Within DFT-r2SCAN, O-site C neighboring In-site Al in bixbyite In₂O₃ (charge +4, C1 symmetry, local vibrational mode: the highest of 7 found about its light atoms, mainly a stretch of O-C) (remark: its lab check passed, but had no case like this; further local modes may be missing) is found to have a harmonic wavenumber of 1403 cm⁻¹, a harmonic LVM frequency (defect carbon as ¹³C instead of ¹²C) of 1370 cm⁻¹ and a harmonic vibrational frequency with ¹⁸O substituted for ¹⁶O at an O site 1.28 Å from the defect C atom of 1374 cm⁻¹.

The reaction Zr(HCOO)2* + 2 F* → Zr vacancy + ZrF2(HCOO)2(g) at a top Zr atom (originally bonded to 6 F) on β-ZrF₄ (1̄11) surface (surface unit cell of 1.80 nm²) was studied in rev-vdW-DF2//r²SCAN+rVV10 (remark: not checked against measurements), where its desorption energy of the etching product equals 2.22 eV.